DFT results

Calculations on recoil-free γ-ray resonance absorption by iridium-193 in Na3In3IrO8 (R-3m) with r2SCAN yield a quadrupole splitting (Ir) of 6.22 mm/s, a field gradient Vzz (Ir) of 40.3 ×10²¹ V/m² and a field gradient's asymmetry (Ir) of 0.00. With r2SCAN, we obtain for the 193Ir Mössbauer spectrum of Ba3SrIr2O9 (P-3m1) a quadrupole splitting (Ir) of -0.59 mm/s, a field gradient Vzz (Ir) of -3.79 ×10²¹ V/m² and a field gradient's asymmetry (Ir) of 0.00.